compound & symmetry & theory & result \\
\hline
monoclinic V4W3Cr2 & C2/m, No. 12 & DFT-r2SCAN & interband ε2 (3 eV) 22; interband ε2 (5 eV) 18 \\
tetragonal Ti2TaRu & P4/mmm, No. 123 & DFT-r2SCAN & interband ε2 (3 eV) 21; interband ε2 (5 eV) 13 \\
monoclinic NiZr2Te4 & Cm, No. 8 & r2SCAN+rVV10 & interband ε2 (0.5 eV) 14; interband ε2 (0.75 eV) 23; interband ε2 (1 eV) 25; interband ε2 (1.25 eV) 21; interband ε2 (1.5 eV) 16; interband ε2 (2 eV) 12 \\
Y8GaSe4S3 & R-3m & DFT-r2SCAN & interband ε2 (0.5 eV) 54; interband ε2 (0.75 eV) 20; interband ε2 (1 eV) 15; interband ε2 (1.25 eV) 9.3; interband ε2 (1.5 eV) 9.6; interband ε2 (2 eV) 5.9 \\
TiNb12In3 & Pmmm & DFT-r2SCAN & interband ε2 (0.5 eV) 132; interband ε2 (0.75 eV) 66; interband ε2 (1 eV) 47; interband ε2 (1.25 eV) 42; interband ε2 (1.5 eV) 34; interband ε2 (2 eV) 25 \\
tetragonal Sr2Pd3AlGe4 & P-4m2, No. 115 & DFT-r2SCAN & interband ε2 (0.5 eV) 77; interband ε2 (0.75 eV) 44; interband ε2 (1 eV) 28; interband ε2 (1.25 eV) 20; interband ε2 (1.5 eV) 15; interband ε2 (2 eV) 10 \\
SrZn4 & I4/mmm & DFT-r2SCAN & interband ε2 (3 eV) 5.0; interband ε2 (5 eV) 4.3 \\
La3Ir2Ga9 & Immm & DFT-r2SCAN & interband ε2 (3 eV) 15; interband ε2 (5 eV) 11 \\
monoclinic Pd4Au3Ga2 & C2/m, No. 12 & DFT-r2SCAN & interband ε2 (0.5 eV) 64; interband ε2 (0.75 eV) 46; interband ε2 (1 eV) 24; interband ε2 (1.25 eV) 17; interband ε2 (1.5 eV) 20; interband ε2 (2 eV) 12 \\
hexagonal SnTaS2 & P-6m2, No. 187 & DFT-r2SCAN & interband ε2 (0.5 eV) 16; interband ε2 (0.75 eV) 5.9; interband ε2 (1 eV) 13; interband ε2 (1.25 eV) 10; interband ε2 (1.5 eV) 9.0; interband ε2 (2 eV) 9.4 \\
ZrPdGa & P63/mmc & DFT-r2SCAN & interband ε2 (0.5 eV) 62; interband ε2 (0.75 eV) 36; interband ε2 (1 eV) 23; interband ε2 (1.25 eV) 19; interband ε2 (1.5 eV) 21; interband ε2 (2 eV) 19 \\
tetragonal W5MoCr4 & P4/mmm, No. 123 & DFT-r2SCAN & interband ε2 (0.5 eV) 42; interband ε2 (0.75 eV) 60; interband ε2 (1 eV) 78; interband ε2 (1.25 eV) 50; interband ε2 (1.5 eV) 34; interband ε2 (2 eV) 28 \\
orthorhombic Y2Pd3Al5 & Ibam, No. 72 & DFT-r2SCAN & interband ε2 (0.5 eV) 65; interband ε2 (0.75 eV) 56; interband ε2 (1 eV) 47; interband ε2 (1.25 eV) 29; interband ε2 (1.5 eV) 21; interband ε2 (2 eV) 14 \\
hexagonal Ti3Rh2Zn3 & P-62m, No. 189 & DFT-r2SCAN & interband ε2 (3 eV) 17; interband ε2 (5 eV) 11 \\
Sc3Ag2Sn & Cmmm & DFT-r2SCAN & interband ε2 (0.5 eV) 29; interband ε2 (0.75 eV) 22; interband ε2 (1 eV) 17; interband ε2 (1.25 eV) 17; interband ε2 (1.5 eV) 16; interband ε2 (2 eV) 13 \\
tetragonal MgNi5Ga4 & P4/mmm, No. 123 & DFT-r2SCAN & interband ε2 (3 eV) 7.2; interband ε2 (5 eV) 9.1 \\
Zr4CNS2 & P-3m1 & DFT-r2SCAN & interband ε2 (0.5 eV) 36; interband ε2 (0.75 eV) 24; interband ε2 (1 eV) 24; interband ε2 (1.25 eV) 28; interband ε2 (1.5 eV) 20; interband ε2 (2 eV) 13 \\
hexagonal BaSn3 & P6_3/mmc, No. 194 & DFT-r2SCAN & interband ε2 (3 eV) 17; interband ε2 (5 eV) 5.9 \\
W3Al & Pm-3n & DFT-r2SCAN & interband ε2 (3 eV) 22; interband ε2 (5 eV) 15 \\
monoclinic Pd4AgS & C2/c, No. 15 & DFT-r2SCAN & interband ε2 (0.5 eV) 51; interband ε2 (0.75 eV) 38; interband ε2 (1 eV) 31; interband ε2 (1.25 eV) 24; interband ε2 (1.5 eV) 21; interband ε2 (2 eV) 19 \\
monoclinic NiCu5 & C2/m, No. 12 & DFT-r2SCAN & interband ε2 (0.5 eV) 23; interband ε2 (0.75 eV) 19; interband ε2 (1 eV) 22; interband ε2 (1.25 eV) 25; interband ε2 (1.5 eV) 23; interband ε2 (2 eV) 15 \\
Co3Ir & Pmmn & DFT-r2SCAN & interband ε2 (0.5 eV) 43; interband ε2 (0.75 eV) 37; interband ε2 (1 eV) 33; interband ε2 (1.25 eV) 36; interband ε2 (1.5 eV) 46; interband ε2 (2 eV) 39 \\
Ca2AgGa6Sn & P-4m2 & DFT-r2SCAN & interband ε2 (0.5 eV) 29; interband ε2 (0.75 eV) 29; interband ε2 (1 eV) 29; interband ε2 (1.25 eV) 31; interband ε2 (1.5 eV) 29; interband ε2 (2 eV) 25 \\
tetragonal BaSrBiF2 & I4mm, No. 107 & r2SCAN+rVV10 & interband ε2 (0.5 eV) 0.04; interband ε2 (0.75 eV) 0.01; interband ε2 (1 eV) 0.01; interband ε2 (1.25 eV) 0.10; interband ε2 (1.5 eV) 0.14; interband ε2 (2 eV) 0.18 \\